First-principles data

* transition state of the gas-phase addition MoO2(acac)2 + BH3 → MoH(O)(BH2O)(acac)2, singlet path, step 1 of 2; acac: acetylacetonate: ωB97X-D3(BJ) B–H distance (bond broken in the reaction) 1.22 Å, Mayer bond index of the B-H bond that the reaction cleaves 0.86, d(Mo–H) for the bond formed by the reaction 2.56 Å, Mo-H Mayer bond order (bond formed by the reaction) 0.14, d(B–O) for the bond formed by the reaction 1.62 Å, B-O Mayer bond order (bond formed by the reaction) 0.55
* gas-phase protolysis SiH(CH<sub>3</sub>)<sub>2</sub>(N(CH<sub>3</sub>)<sub>2</sub>) + H<sub>2</sub> → SiH<sub>2</sub>(CH<sub>3</sub>)(N(CH<sub>3</sub>)<sub>2</sub>) + CH<sub>4</sub>: r²SCAN-D4//ωB97X-D3(BJ) H(products) − H(reactants) at 298 K -8.1 kJ/mol
* NbN (space group P-6m2), Li on Nb's site, rich limits set by the pure elements or spontaneous vacancies, ignoring other compounds: PBEsol on r²SCAN geometries (remark: not checked against measurements) dissolution energy of Li from bulk Li (Nb-rich) 2.29 eV, dissolution energy of Li from bulk Li (N-rich) -0.37 eV
* monoclinic zirconium dioxide, Zr-site Pd, charge -3, spin 1/2, about C1 symmetry, nucleus: Zr with 7 O at 1.96 to 2.31 Å, 3.69 Å from the atom with the most spin: PBEsol on HSE06 geometries (remark: hardly checked against measurements for such a metal; the isotropic part is numerically unsure by about 3 MHz; the isotropic part lacks core polarization) isotropic component of the ⁹¹Zr hyperfine tensor -3.96 MHz
* heterobilayer of HfSSe over HfSe<sub>2</sub>, stacked AbC CaB, with atomic planes Se, Hf, S from the bottom up in the upper layer, stacking sequence read from the bottom up, capital letters denote anions, lattice-matched by strain: HSE06-D3(BJ) on r²SCAN+rVV10 geometries (remark: not checked against measurements) change in electrostatic potential from the bottom vacuum to the top vacuum 67.5 mV
* product complex of the vapor-phase ligand redistribution WH(O)F<sub>3</sub> + AlH<sub>3</sub> → WH<sub>2</sub>(O)F<sub>2</sub> + AlH<sub>2</sub>F, calculated as a singlet: PW6B95-D3(BJ)//ωB97X-D3(BJ) (ωB97X-V for some structures) (remark: not checked against measurements) enthalpy at 298 K with respect to the infinitely separated reactants -233.9 kJ/mol
* a-InGaO (In:Ga = 3:1), O atom (bonded to 3 In and 1 Ga; 2.95 Å from the defect) at interstitial H (charge +1; as a hydroxyl; nearest metals Ga at 2.2 Å, In at 2.6 Å, In at 2.6 Å, In at 2.7 Å and In at 2.7 Å): HSE06 on r²SCAN geometries (remark: such values missed their lab check; a learned potential made the glass) ¹⁷O QCC (C_Q) 3.34 MHz
* (100)-oriented Si<sub>0.5</sub>Ge<sub>0.5</sub> with a bare surface (tilted dimers, p(2×2) superstructure), C atom (bonded to H and 2 C; C-C 1.37 to 1.43 Å) of intact adsorbed Ru(EtCp)2, adsorbed at a surface density of 0.82 × 10¹⁴ per cm²: HSE06 ΔSCF on r²SCAN+rVV10 geometries (remark: not checked against measurements; one random arrangement of the alloy; partly dissociated, with a bond stretched by over 18%; less sure, as electrons probably drifted into a level that the hole pulls down) core-level C 1s binding-energy shift (relative to C bonded to H, 2 C and Ru in gaseous Ru(EtCp)2, 1.43, 1.43 and 2.18 Å from its heavy neighbours) -0.67 eV
* diamond-cubic germanium, Mn in an interstitial position, at the measured lattice, charge +1, spin 2, about C3v symmetry, nucleus: Ge with 4 Ge at 2.45 to 2.51 Å and 1 Mn at 2.86 Å, 2.86 Å from the atom with the most spin, mean of 3 alike: DD-PBE0 on HSE06 geometries (remark: the isotropic part lacks core polarization) a<sub>iso</sub>(⁷³Ge) -3.06 MHz, ⁷³Ge dipolar hyperfine constant T (A∥ = a<sub>iso</sub> + 2T) -0.67 MHz
* A-type lanthana, La-site Y, net charge -1, electron spin 1/2, roughly Cs local symmetry: PBEsol on HSE06 geometries (remark: the defect's images may have set the spin's place) net spin magnetization summed over all La sites 0.50 electrons, net spin magnetization summed over all O sites 0.44 electrons, net spin magnetization summed over all Y sites 0.06 electrons
* platinum silicide (space group Pnma, No. 62), freestanding 1.45-nm-thick (010)-oriented thin film, 8-layer slab: RPBE on rescaled r²SCAN geometries (remark: not checked against measurements) excess energy with respect to bulk at 0 K 0.164 eV/atom, effective surface energy γ<sub>eff</sub> at 0 K (excess energy per nominal area) 1.23 J/m²
* an In vacancy near the interface of Al2O3 on cation-terminated In0.5Ga0.5As(001), 0.3 Å into the In0.5Ga0.5As from interface 2, the lower cation-terminated (001) face of In0.5Ga0.5As against Al2O3, at a site bonded to 2 As + 3 O: HSE06 (remark: one site in one model) net spin magnetic moment in charge state +2 1 μ_B, shortest O-As distance across the vacancy in charge state +2 1.76 Å, maximum Hirshfeld spin moment on a single atom (As), charge state +2 0.63 μ_B